DFT results

N on O's site near the interface of amorphous HfO2 on amorphous In3GaZn2O8, 6.4 Å into the amorphous In3GaZn2O8 from interface 1
functional: r2SCAN
remark: one site in one model; shallow levels aren't counted; includes a wider rearrangement of the stack
equilibrium trap charge state with EF at Ev of a-In3GaZn2O8: 3 e
stable charge q with the Fermi energy at the amorphous In3GaZn2O8 conduction-band edge: -1 e

Al on In's site with added H near the interface of amorphous Al2O3 on amorphous In3GaZn2O8, 0.1 Å into the amorphous Al2O3 from interface 1
functional: HSE06
remark: one site in one model; shallow levels aren't counted; includes a wider rearrangement of the stack; its depth differs with its charge
equilibrium trap charge state with EF at Ev of a-In3GaZn2O8: 3 e
stable charge q with the Fermi energy at the amorphous In3GaZn2O8 conduction-band edge: 1 e